Calculated properties

When a shorted capacitor of wurtzite Al0.86Sc0.14N (0001) between N-ended WN(0001) electrodes (8 cation planes thick, ordered alloy with zigzag chains of the rarer cation, NiAs-type WN strained to fit the film, abrupt single-domain model, planes counted from the interface that the polarization points away from) is calculated with r2SCAN+rVV10 (remark: not checked against measurements; an electrode reconstructed), the out-of-plane polar cation-anion offset in cation plane 1 is 0.40 Å, the out-of-plane polar cation-anion offset in cation plane 2 is 0.55 Å, the out-of-plane polar cation-anion offset in cation plane 3 is 0.56 Å, the out-of-plane polar cation-anion offset in cation plane 4 is 0.56 Å, the out-of-plane polar cation-anion offset in cation plane 5 is 0.56 Å and the out-of-plane polar cation-anion offset in cation plane 6 is 0.56 Å.
We ran RPBE//rev-vdW-DF2 on Ni(CH3C(CH2)CH3) adsorbed on Al-terminated NiAl(100) (remark: the same calculation in rev-vdW-DF2 missed its lab check) and found that its formation energy (against Ni(s), CH4(g) and H2(g)) is 2.56 eV.
We ran HSE06 on r2SCAN geometries on an O atom (bonded to 1 In and 2 Ga; 2.76 Å from the defect) at an O vacancy (charge 0; the missing O was bonded to 3 Ga; nearest metals Ga at 1.4 Å, Ga at 1.7 Å, Ga at 2.8 Å, Ga at 3.1 Å and Ga at 3.3 Å) in amorphous In-Ga oxide (In:Ga = 1:5) (remark: such values missed their lab check; a learned potential made the glass; includes a lasting rearrangement of the glass) and found that its quadrupole coupling C_Q of ¹⁷O is 6.35 MHz.
We ran PBEsol ΔSCF on r2SCAN+rVV10 geometries on a C atom (bonded to 3 H and Si; one of 2 alike) of intact adsorbed SiMe2(NMe2)2 on fluorinated monoclinic HfO2(001), with 7.6 bridging F per nm² (coverage 0.95 per nm²) (remark: not checked against measurements; one of several forms of this termination; the surface is metastable, as it has a lower form) and found that its core-level C 1s binding-energy shift (relative to C bonded to 3 H and Si in gaseous SiMe2(NMe2)2) is 0.32 eV.
When Hf on Al's site next to a vacancy of Al in alpha-Al2O3 [R-3c] (charge +1, spin 3/2, about C1 symmetry) is calculated with HSE06 hybrid DFT (remark: the ground state is unsure), the net spin on all the Al atoms is -0.05 electrons, the net spin on all the Hf atoms is 0.00 electrons and the net spin on all the O atoms is 3.05 electrons.
We ran rev-vdW-DF2 on Ru(CH2CHCH2)2(cod) adsorbed on Ru(0001) precovered with 1.9 CH2CHCH2 per nm² (1.59 nm² cell, cod: 1,5-cyclooctadiene) and found that its net Bader charge on the adsorbate is -0.23 e, its work function change on adsorption is -0.55 eV and its highest harmonic wavenumber of the adsorbate is 3103 cm-1.
When the aqueous conversion of [Ag(C10H12N2O8)(H2O)]³⁻ (roughly trigonal bipyramidal, singlet, ligand bound by 2 amine N and 2 carboxyl O) to [Ag(C10H12N2O8)]³⁻ (trigonal prismatic, singlet, ligand bound by 2 amine N and 4 carboxyl O) (balanced by liquid water; ligand, in any protonation state: ethylenediaminetetraacetate) is calculated with r2SCAN-D4/SMD//B3LYP-D4 with no outer waters (remark: not checked against measurements), the standard Gibbs energy change at 25 °C is -2.2 kJ/mol.
We ran r2SCAN meta-GGA on an O atom (bonded to 3 In; to 3 In and 1 Zn without the defect; 3.60 Å from the defect) at two interstitial H from a split H2 (charge 0; as one H on metal and a hydroxyl; the metals nearest to either H are Zn at 1.6 Å, Zn at 2.4 Å, In at 2.5 Å, Zn at 2.6 Å and In at 2.7 Å) in amorphous In-Zn-O with In:Zn = 2:1 (remark: not checked against measurements; a learned potential made the glass; with the core hole its sign may differ) and found that its initial-state O 1s binding-energy shift (relative to its element's mean in the defect-free film) is -0.43 eV and its initial-state O 1s binding-energy shift (relative to the same atom without the defect) is -0.09 eV.
When an ordered monolayer of the amine C10H6F17N (R-NH2 → RNH2*, R = 1H,1H,2H,2H-perfluorodecyl) on pristine Ir(111) (1-molecule cell, 2.62 molecules/nm²) is calculated with optB88-vdW on rev-vdW-DF2 geometries (remark: not checked against measurements; noisy by about 0.05 eV), the work function of the uncoated surface is 5.78 eV.
When the recoil ejection of F from the surface of initially clean Mo(110) surface with F at a coverage of 3.6 × 10¹⁴ cm⁻² (single trajectory, topmost F bonded to 3 Mo atoms of the slab and given 5.69 eV of kinetic energy along the outward normal, 0.84 nm² supercell, T = 0 K) is calculated with r2SCAN molecular dynamics (remark: the fragment may still share charge with the slab where its flight was stopped), the magnetic moment within the F's atomic spheres (at 7.26 fs) is 0.00 μB, the magnetic moment within the F's atomic spheres (at 15.44 fs) is 0.00 μB, the magnetic moment within the F's atomic spheres (at 23.42 fs) is 0.00 μB, the magnetic moment within the F's atomic spheres (at 34.85 fs) is 0.00 μB, the magnetic moment within the F's atomic spheres (at 48.52 fs) is 0.40 μB and the magnetic moment within the F's atomic spheres (at 61.16 fs) is 0.44 μB.
We ran r2SCAN on HSE06 geometries on a defect pair of Ga incorporated on the Si sublattice and Ge incorporated on the Si sublattice (GaSi–GeSi) in α-quartz SiO2 [#154] (charge +1, spin 1, about C1 symmetry, nucleus: Ge with 4 O at 1.70 to 1.83 Å, part of the defect, 1.83 Å from the atom with the most spin) (remark: the isotropic part lacks core polarization) and found that its isotropic ⁷³Ge hyperfine coupling a is 7.55 MHz and its axial ⁷³Ge hyperfine coupling b (A∥ = a + 2b) is 0.21 MHz.
When N-doped amorphous Ga-Zn-O (one N_O, Ga:Zn = 5:1) (mean over sites, Fermi level at the conduction band minimum, against ½N2 and ½O2) is calculated with HISS (remark: a learned potential made the glass; not checked against measurements, and a related check on crystals missed; a single hole may be bound too weakly), the formation energy (charge 0) is 4.71 eV.